First-principles data

YRuIrSi2 [I-4m2], neutral yttrium vacancy, 25 atoms per supercell, pure elements as reference
functional: GGA-PBEsol
defect formation energy: 5.08 eV

Mg5STe4 [I-4m2]
functional: HSEsol
calculated bandgap: 2.91 eV

Y2Sc6SbAs7 [Imm2]
functional: GGA-PBEsol
volume: 21.4 Å³/atom

(10-10) NbCu2 surface [P63/mmc], 8.4 Å thick
functional: r2SCAN+SOC
remark: doubtful: it includes the strain energy of another functional's geometry
surface energy γ: 2.05 J/m2

Sc2MnTiO6 [R3]
functional: PBEsol+DMFT
largest paramagnetic-state d-shell local moment at long times: 4.788 Bohr magnetons
largest instantaneous d-shell magnetic moment: 4.810 Bohr magnetons

Ba6PdAg5 [C2/m], neutral palladium-on-silver antisite (next to 8 Ba), 36 atoms per supercell, pure elements as reference
functional: PET-MAD-S 1.6 (machine-learned potential)
defect formation energy: -0.67 eV

Y2IrAl3 [P63/mmc], Sc substituting for Y, 1 in 12
functional: optB88-vdW
density of electronic states g(E) within roughly 0.4 eV on either side of the Fermi level: 0.588 states/eV per atom

La2ZnTiO6 [P21/c], (010) surface, 8.4 Å film
functional: HSE
surface energy γ: 1.03 J/m2

CuSnSb [P3m1], neutral tin vacancy, 27 atoms per supercell
functional: r2SCAN+SOC
density of electronic states g(E) within roughly 0.4 eV on either side of the Fermi level: 0.357 states/eV per atom

RuPt4Pd [P4/mmm], neutral platinum-on-ruthenium antisite, 54 atoms per supercell
functional: HSE12
density of electronic states g(E) within roughly 0.4 eV on either side of the Fermi level: 0.815 states/eV per atom

WCo5PtAl [Amm2]
functional: r²SCAN
volume: 12.2 Å³/atom

(010) Pd5Au4Ag2 surface [P-1], 14.5 Å thick
functional: r²SCAN
surface energy γ: 1.43 J/m2

Ta8Ir [I4/mmm], neutral Ta vacancy (8-fold site), 27-atom cell
functional: HSEsol
density of electronic states g(E) within roughly 0.4 eV on either side of the Fermi level: 0.733 states/eV per atom

(001) PdAg2 surface [I4/mmm], 5.9 Å thick
functional: r2SCAN+SOC
surface energy γ: 1.04 J/m2

Rb2InGaAs2O [Cm]
functional: GGA-PBEsol
remark: doubtful
static dielectric constant: 14.4

beta-dialuminium titanium pentaoxide [Cmcm], molybdenum incorporated on the titanium sublattice, 1 in every 6 substituted
functional: PBEsol+DMFT
largest paramagnetic-state d-shell local moment at long times: 1.776 Bohr magnetons
largest instantaneous d-shell magnetic moment: 2.138 Bohr magnetons

Li6TaBiO8 [Fmm2]
functional: HSE
CBM effective mass: 1.05 mₑ

VFePtPd [I-4m2], (100) surface, 7.5 Å film
functional: r²SCAN
remark: doubtful
surface energy γ: 2.45 J/m2

LiLa2FeO6 [R-3]
functional: HSE
remark: not the ground state
calculated largest spacing between adjacent energy levels near the Fermi level: 2.593 eV
calculated occupied-unoccupied gap: 2.593 eV
largest local magnetic moment (spin contribution): 2.738 Bohr magnetons

V6Ga2C [I4/mmm], (101) surface, 13.2 Å film
functional: r²SCAN
density of electronic states g(E) within roughly 0.2 eV on either side of the Fermi level: 0.746 states/eV per atom

BeHgGeSe4 [I-4], indium incorporated on the germanium sublattice, 1 in every 5 substituted
functional: HSE
remark: doubtful: it includes the strain energy of another functional's geometry
ΔE_sub: 0.66 eV

Cd2Hg2ZnSe3S2 [Cm]
functional: TM
remark: doubtful: it includes the strain energy of another functional's geometry
formation energy per atom: -0.39 eV atom⁻¹

Zr2Sc16As6P9S3 [P1], two dopants in close proximity
functional: HSE
density of electronic states g(E) within roughly 0.4 eV on either side of the Fermi level: 0.205 states/eV per atom

(110) Sc3Zr surface [P4/mmm], 11.3 Å thick
functional: r²SCAN
workfunction: 2.96 eV